DFT results

crystal; symmetry; case; theory; remark; result
CoMo2W2; Cm; (010) surface plane, thickness t = 4.7 Å; PET-OMat-S (machine-learned potential); -; surface energy per unit area 2.97 J m⁻²
CaMgF4; -; (001) film, about 8 Å thick (on the ordered crystal's own axes), with Cl for the outermost F; r2SCAN; -; theoretical minimum direct energy gap 5.810 eV
SrCl4; P-1; Te-for-Cl substitution (Te(Cl)) (site 3 of 4), 1 out of 24; WC; -; energy of substitution 1.02 eV
ZnPt2Ca; C2/m; neutral Zn-site vacancy (V(Zn)) (site 1 of 2), 36-atom host supercell, chemical potentials taken from the elemental phases; r2SCAN; -; formation energy E_f 2.00 eV
Sn3Pt2Sc3; P-62m; -; PET-OMat-S (machine-learned potential); without LO-TO splitting; highest phonon wavenumber at q = 0 (without LO–TO splitting) 228 1/cm
InNb2; I4/mmm; neutral In-site vacancy (V(In)), periodic cell with 27 atoms; r2SCAN; -; "average displacement of first-nearest-neighbor atoms away from the defect site -0.035 Å; largest displacement magnitude among host-lattice atoms 0.285 Å"
Al7Mg2Ca3; C2/m; -; HSE03; -; average DOS within approximately ±0.4 eV of the Fermi level 0.368 states/eV per atom
Zn4Ba8N4SbAs2P; Cm; -; PET-OMat-S (machine-learned potential); -; "G_Hill 22.81 GPa; isotropic Young's modulus in the Voigt–Reuss–Hill (VRH) scheme 57.66 GPa; highest zone-center phonon frequency of the computed cell 530.7 1/cm; energy of mixing ΔE_mix (reference states: Ba4Zn2N2AsP and Ba4Zn2N2SbAs, both in space group Pm) -0.416 meV atom⁻¹; VRH Poisson's ratio 0.264; longitudinal sound velocity v_l (polycrystalline) 3.696 km/s"
AuSrSbTe3; P21/m; (010) surface plane, thickness t = 11.0 Å; HSE12; -; CBM depth below vacuum 3.64 eV
YCaS2; -; slab cut parallel to the (110) plane, t_film ≈ 11 Å, surface ∥ parent {100}_cubic; HSE06; -; average DOS within approximately ±0.2 eV of the Fermi level 0.198 states/eV per atom
Sn9Y2Mg; P4/mmm; neutral H at an interstitial site (H(i)), periodic cell with 24 atoms; r²SCAN+D3(BJ)-ATM; -; average DOS within approximately ±0.4 eV of the Fermi level 0.437 states/eV per atom
Pt2WTiSi4; P4/mmm; neutral antisite Ti on the Pt sublattice (Ti(Pt)) (next to 2 Pt, 8 Si and 4 W), 32-atom host supercell, chemical potentials taken from the elemental phases; MACE-MPA-0 (machine-learned potential); -; formation energy E_f 0.11 eV